AcSbTe (I4/mmm, #139) was studied in r2SCAN, where its energy width of the hyperbolic regime equals 1.52 eV, its chroma C* equals 23, its lightness in CIE L*a*b* colour space equals 54, its a* (redness/greenness) equals 21, its CIELAB b* equals -8 and its smallest eigenvalue of the plasma frequency tensor equals 0.80 eV.
Within r2SCAN, Li2PdSn2 (I4_1/amd, #141) is found to have an energy width of the hyperbolic regime of 0.00 eV, a chroma C* of 22, a lightness in CIE L*a*b* colour space of 74, an a* (redness/greenness) of 16, a CIELAB b* of 15 and a smallest eigenvalue of the plasma frequency tensor of 5.14 eV.
Y2C electride (R-3m) was studied in r2SCAN+rVV10, where its energy width of the hyperbolic regime equals 0.00 eV, its chroma C* equals 9, its lightness in CIE L*a*b* colour space equals 65, its a* (redness/greenness) equals 3, its CIELAB b* equals 9 and its smallest eigenvalue of the plasma frequency tensor equals 1.73 eV.
Within r2SCAN+rVV10, ThHSe (P4/nmm, #129) is found to have an energy width of the hyperbolic regime of 0.00 eV, a chroma C* of 17, a lightness in CIE L*a*b* colour space of 50, an a* (redness/greenness) of 7, a CIELAB b* of -15 and a smallest eigenvalue of the plasma frequency tensor of 2.96 eV.
Within r2SCAN, SrRh2B2 (Fddd, #70) is found to have an energy width of the hyperbolic regime of 0.01 eV, a chroma C* of 3, a lightness in CIE L*a*b* colour space of 75, an a* (redness/greenness) of -2, a CIELAB b* of 2 and a smallest eigenvalue of the plasma frequency tensor of 1.78 eV.
Within r2SCAN, SrCuSn2 (Cmcm, #63) is found to have an energy width of the hyperbolic regime of 0.00 eV, a chroma C* of 4, a lightness in CIE L*a*b* colour space of 76, an a* (redness/greenness) of -1, a CIELAB b* of 3 and a smallest eigenvalue of the plasma frequency tensor of 2.45 eV.
InZrSe2 (P-3m1) was studied in r2SCAN, where its energy width of the hyperbolic regime equals 0.00 eV, its chroma C* equals 7, its lightness in CIE L*a*b* colour space equals 67, its a* (redness/greenness) equals -6, its CIELAB b* equals 3 and its smallest eigenvalue of the plasma frequency tensor equals 2.73 eV.
NaZr2Te6 (Pmm2, #25) was studied in r2SCAN+rVV10, where its energy width of the hyperbolic regime equals 1.11 eV, its chroma C* equals 5, its lightness in CIE L*a*b* colour space equals 65, its a* (redness/greenness) equals 4, its CIELAB b* equals -3 and its smallest eigenvalue of the plasma frequency tensor equals 0.33 eV.
Li2NiGe (F-43m, #216) was studied in r2SCAN, where its energy width of the hyperbolic regime equals 0.00 eV, its chroma C* equals 23, its lightness in CIE L*a*b* colour space equals 81, its a* (redness/greenness) equals 1, its CIELAB b* equals 23 and its smallest eigenvalue of the plasma frequency tensor equals 6.83 eV.
HfTe3 (P2_1/m, #11) was studied in r2SCAN, where its energy width of the hyperbolic regime equals 0.46 eV, its chroma C* equals 9, its lightness in CIE L*a*b* colour space equals 68, its a* (redness/greenness) equals 2, its CIELAB b* equals 9 and its smallest eigenvalue of the plasma frequency tensor equals 0.91 eV.
Within r2SCAN, BaNiGe (Pnma, #62) is found to have an energy width of the hyperbolic regime of 0.00 eV, a chroma C* of 7, a lightness in CIE L*a*b* colour space of 71, an a* (redness/greenness) of 0.00, a CIELAB b* of 7 and a smallest eigenvalue of the plasma frequency tensor of 1.34 eV.
PtCdSn (Pnma, #62) was studied in r2SCAN, where its energy width of the hyperbolic regime equals 0.00 eV, its chroma C* equals 1, its lightness in CIE L*a*b* colour space equals 83, its a* (redness/greenness) equals -1, its CIELAB b* equals 1 and its smallest eigenvalue of the plasma frequency tensor equals 4.38 eV.
Sr2Sb (I4/mmm, #139) was studied in r2SCAN, where its energy width of the hyperbolic regime equals 0.13 eV, its chroma C* equals 13, its lightness in CIE L*a*b* colour space equals 62, its a* (redness/greenness) equals -1, its CIELAB b* equals -13 and its solar absorptance of a flat surface equals 70 %.
Within r2SCAN+rVV10, ThSi2-type BaGe2 is found to have an energy width of the hyperbolic regime of 0.00 eV, a chroma C* of 9, a lightness in CIE L*a*b* colour space of 67, an a* (redness/greenness) of 9, a CIELAB b* of -1 and a smallest eigenvalue of the plasma frequency tensor of 2.37 eV.
Lu2Ni4SiP3 (P4mm) was studied in r2SCAN, where its energy width of the hyperbolic regime equals 0.00 eV, its chroma C* equals 5, its lightness in CIE L*a*b* colour space equals 71, its a* (redness/greenness) equals 5, its CIELAB b* equals 2 and its smallest eigenvalue of the plasma frequency tensor equals 4.23 eV.
Within r2SCAN, TiReRuGa (F-43m, #216) is found to have an energy width of the hyperbolic regime of 0.00 eV, a chroma C* of 11, a lightness in CIE L*a*b* colour space of 74, an a* (redness/greenness) of 0.00, a CIELAB b* of -11 and a smallest eigenvalue of the plasma frequency tensor of 4.91 eV.
chalcopyrite CdSnAs2 (I-42d, #122) was studied in r2SCAN+rVV10, where its energy width of the hyperbolic regime equals 0.00 eV, its chroma C* equals 7, its lightness in CIE L*a*b* colour space equals 68, its a* (redness/greenness) equals 4, its CIELAB b* equals 5 and its solar absorptance of a flat surface equals 62 %.
Within r2SCAN, Sc2PdPt (Fm-3m, #225) is found to have an energy width of the hyperbolic regime of 0.00 eV, a chroma C* of 34, a lightness in CIE L*a*b* colour space of 74, an a* (redness/greenness) of 1, a CIELAB b* of 34 and a smallest eigenvalue of the plasma frequency tensor of 6.07 eV.
Within r2SCAN+rVV10, BaPt2Ge2 (P4/nmm, #129) is found to have an energy width of the hyperbolic regime of 0.00 eV, a chroma C* of 10, a lightness in CIE L*a*b* colour space of 79, an a* (redness/greenness) of 1, a CIELAB b* of 10 and a smallest eigenvalue of the plasma frequency tensor of 2.77 eV.
Y2MgPt (Fm-3m, #225) was studied in r2SCAN, where its energy width of the hyperbolic regime equals 0.00 eV, its chroma C* equals 23, its lightness in CIE L*a*b* colour space equals 59, its a* (redness/greenness) equals 22, its CIELAB b* equals -8 and its smallest eigenvalue of the plasma frequency tensor equals 2.75 eV.
YPt2Al2 (I4/mmm) was studied in r2SCAN, where its energy width of the hyperbolic regime equals 0.00 eV, its chroma C* equals 20, its lightness in CIE L*a*b* colour space equals 85, its a* (redness/greenness) equals -2, its CIELAB b* equals 20 and its smallest eigenvalue of the plasma frequency tensor equals 5.18 eV.
Li2PtSn (F-43m, #216) was studied in r2SCAN, where its energy width of the hyperbolic regime equals 0.00 eV, its chroma C* equals 39, its lightness in CIE L*a*b* colour space equals 90, its a* (redness/greenness) equals -3, its CIELAB b* equals 39 and its smallest eigenvalue of the plasma frequency tensor equals 7.35 eV.
BaCuSn2 (Cmcm, #63) was studied in r2SCAN+rVV10, where its energy width of the hyperbolic regime equals 0.00 eV, its chroma C* equals 4, its lightness in CIE L*a*b* colour space equals 75, its a* (redness/greenness) equals 0.00, its CIELAB b* equals 4 and its smallest eigenvalue of the plasma frequency tensor equals 2.68 eV.
CuSb2Te2I (P-3m1, #164) was studied in r2SCAN, where its energy width of the hyperbolic regime equals 0.00 eV, its chroma C* equals 6, its lightness in CIE L*a*b* colour space equals 79, its a* (redness/greenness) equals -6, its CIELAB b* equals -2 and its smallest eigenvalue of the plasma frequency tensor equals 0.45 eV.
Within r2SCAN+rVV10, K3F2 (P-3m1) is found to have an energy width of the hyperbolic regime of 1.78 eV, a chroma C* of 30, a lightness in CIE L*a*b* colour space of 69, an a* (redness/greenness) of 24, a CIELAB b* of 19 and a smallest eigenvalue of the plasma frequency tensor of 0.06 eV.
CaCu3Zn2 (Cmmm, #65) was studied in r2SCAN, where its energy width of the hyperbolic regime equals 0.00 eV, its chroma C* equals 18, its lightness in CIE L*a*b* colour space equals 91, its a* (redness/greenness) equals -1, its CIELAB b* equals 18 and its smallest eigenvalue of the plasma frequency tensor equals 6.27 eV.
SrTl2 (P63/mmc) was studied in r2SCAN, where its energy width of the hyperbolic regime equals 0.00 eV, its chroma C* equals 7, its lightness in CIE L*a*b* colour space equals 86, its a* (redness/greenness) equals -2, its CIELAB b* equals 6 and its smallest eigenvalue of the plasma frequency tensor equals 2.49 eV.
Y2Mg2In (I4/mmm, #139) was studied in r2SCAN, where its energy width of the hyperbolic regime equals 0.00 eV, its lightness in CIE L*a*b* colour space equals 81 and its smallest eigenvalue of the plasma frequency tensor equals 2.92 eV.
Within r2SCAN, AuZnGe (F-43m, #216) is found to have an energy width of the hyperbolic regime of 0.00 eV, a chroma C* of 12, a lightness in CIE L*a*b* colour space of 75, an a* (redness/greenness) of 4, a CIELAB b* of -12 and a smallest eigenvalue of the plasma frequency tensor of 7.06 eV.
LuIr2Ge2 (I4/mmm, #139) was studied in r2SCAN, where its energy width of the hyperbolic regime equals 0.00 eV, its chroma C* equals 6, its lightness in CIE L*a*b* colour space equals 73, its a* (redness/greenness) equals 6, its CIELAB b* equals 2 and its smallest eigenvalue of the plasma frequency tensor equals 3.73 eV.
CdPo (F-43m, #216) was studied in r2SCAN+rVV10, where its energy width of the hyperbolic regime equals 0.00 eV, its chroma C* equals 7, its lightness in CIE L*a*b* colour space equals 68, its a* (redness/greenness) equals -6, its CIELAB b* equals 4 and its solar absorptance of a flat surface equals 68 %.
Ca2MgTl3 (P-3m1, #164) was studied in r2SCAN, where its energy width of the hyperbolic regime equals 0.00 eV, its chroma C* equals 15, its lightness in CIE L*a*b* colour space equals 87, its a* (redness/greenness) equals 2, its CIELAB b* equals 15 and its smallest eigenvalue of the plasma frequency tensor equals 6.70 eV.